{"formula": "aqueous [Hf(H3SiO4)(OH)4(H2O)]⁻ ion", "case": "octahedral, singlet, ligand bound by 1 O, protonated at O ×3; ligand, in any protonation state: silicate", "xc": "B3LYP-D4/C-PCM with 12 explicit outer waters", "average distance between Hf and the ligand's coordinating O [Å]": 2.096, "mean Hf–O(hydroxo) distance [Å]": 2.098, "mean Hf–O(aqua) distance [Å]": 2.239, "H-bond count with outer waters (solute as donor)": 7, "number of hydrogen bonds accepted from outer-sphere water molecules": 9}
{"formula": "[Hf(H3SiO4)(OH)5]²⁻(aq)", "case": "octahedral, singlet, ligand bound by 1 O, protonated at O ×3; ligand, in any protonation state: silicate", "xc": "B3LYP-D4/C-PCM with 12 explicit outer waters", "average distance between Hf and the ligand's coordinating O [Å]": 2.125, "mean Hf–O(hydroxo) distance [Å]": 2.118, "H-bond count with outer waters (solute as donor)": 5, "number of hydrogen bonds accepted from outer-sphere water molecules": 10}
{"formula": "[Hf(H3SiO4)(OH)3(H2O)2] dissolved in water", "case": "octahedral, singlet, ligand bound by 1 O, protonated at O ×3; ligand, in any protonation state: silicate", "xc": "B3LYP-D4/C-PCM with 12 explicit outer waters", "average distance between Hf and the ligand's coordinating O [Å]": 2.046, "mean Hf–O(hydroxo) distance [Å]": 2.046, "mean Hf–O(aqua) distance [Å]": 2.323, "H-bond count with outer waters (solute as donor)": 8, "number of hydrogen bonds accepted from outer-sphere water molecules": 7}